[DFT (PBEsol)] Nb2Ti2N3 (I4/mmm), with the lattice vectors of Ti2Mo2N3: electronic density of states near the Fermi level (within about 0.2 eV) = 0.442 states/eV per atom
[SG4] Ir3In (Pm-3m), on the lattice of Pt3In: electronic density of states near the Fermi level (within about 0.2 eV) = 1.095 states/eV per atom
[DFT (PBEsol)] Mo2Ti3 (R-3m), +2% equibiaxial strain in (0001): electronic density of states near the Fermi level (within about 0.2 eV) = 1.278 states/eV per atom, strain energy = 11.09 meV/atom, half-trace of the in-plane stress tensor (compression negative) = 5.614 GPa
[mTASK] WC-type molybdenum monophosphide, biaxially strained by +3% in the (11-20) plane, cell otherwise fixed: electronic density of states near the Fermi level (within about 0.2 eV) = 0.368 states/eV per atom, average Fermi velocity = 6.520 10⁵ m/s
[DFT-LDA] PtRuZrSc (F-43m), +2% equibiaxial strain in (001): electronic density of states near the Fermi level (within about 0.2 eV) = 0.628 states/eV per atom, average Fermi velocity = 4.915 10⁵ m/s, half-trace of the in-plane stress tensor (compression negative) = 1.641 GPa
[vdW-DF-C09] Fe3MoSi2 (P4/mmm): electronic density of states near the Fermi level (within about 0.2 eV) = 0.568 states/eV per atom
[r2SCAN+SOC] Pd2PtMg3 (P4/mmm) (remark: doubtful): electronic density of states near the Fermi level (within about 0.2 eV) = 0.211 states/eV per atom
[HSE06+D3(BJ)] WTaS3Te (P3m1), +1% [1-100] uniaxial strain: electronic density of states near the Fermi level (within about 0.2 eV) = 0.339 states/eV per atom, strain energy = 1.262 meV/atom, axial stress under uniaxial loading (tensile positive) = 2.175 GPa